Calculated properties

According to r²SCAN, CsSr2OsO5 [Immm] has a total magnetic moment per atom of 0.00 Bohr magnetons per atom.
At the r²SCAN level, InPtPu [P-62m] shows a total magnetic moment per atom of 0.00 Bohr magnetons per atom.